Compound & Symmetry & Method & Density of states within about 0.2 eV of the Fermi level [states/eV per atom] & Largest spin moment on one atom [μB] \\
\hline
Sb$_{2}$RuCoO$_{6}$ & P4mm & DFT-LDA & 0.500 & 0.000 \\